Computed values

formula  system  functional  remark  result
a-InGaZnO (In:Ga:Zn = 1:4:1)  Ga atom (bonded to 4 O; 3.86 Å from the defect) at interstitial H (charge -1; as a hydroxyl; nearest metals Ga at 2.4 Å, Ga at 2.5 Å, Ga at 2.6 Å, Ga at 3.0 Å and In at 3.1 Å)  LAK on r²SCAN geometries  such values missed their lab check; a learned potential made the glass; metals trap two of the electrons, and in HSE06 such forms are almost never as stable as charge +1  C_Q(⁷¹Ga) 6.7 MHz
amorphous InGaO_x (In/Ga = 1/5)  Ga atom (bonded to 4 O at 1.81 to 1.91 Å), non-defective cell, melt-quench realization 4  r²SCAN with semicore states  such values missed their lab check; a learned potential made the glass  C_Q(⁷¹Ga) -24.3 MHz
amorphous Ga-Zn oxide (Ga:Zn = 5:1)  Ga atom (bonded to 5 O at 1.87 to 2.01 Å), defect-free, quenched sample 6  LAK on r²SCAN geometries  such values missed their lab check; a learned potential made the glass; the sign means little, as η is near 1  C_Q(⁷¹Ga) -8.0 MHz
amorphous GaZnO_x (Ga/Zn = 2/1)  Ga atom (bonded to 4 O; 3.14 Å from the defect) at interstitial H (charge -1; as a hydroxyl; nearest metals Zn at 2.3 Å, Ga at 2.5 Å, Ga at 3.1 Å, Zn at 3.4 Å and Ga at 3.4 Å)  r2SCAN  such values missed their lab check; a learned potential made the glass; metals trap two of the electrons  C_Q(⁷¹Ga) -18.7 MHz; electric field gradient asymmetry parameter 0.03
amorphous Ga2O3  Ga atom (neighbours O at 1.88, 1.88, 2.04 and 2.05 Å; H at 1.55 Å; nearest metal Ga at 2.89 Å; 1.55 Å from the defect) at an O vacancy holding one H (charge -1; as H on metal; the missing O was bonded to 3 Ga; nearest metals Ga at 1.5 Å, Ga at 1.8 Å, Ga at 2.2 Å, Ga at 3.3 Å and Ga at 3.4 Å)  LAK on r²SCAN geometries  such values missed their lab check; a learned potential made the glass; metals trap two of the electrons  C_Q(⁷¹Ga) -22.9 MHz; electric field gradient asymmetry parameter 0.71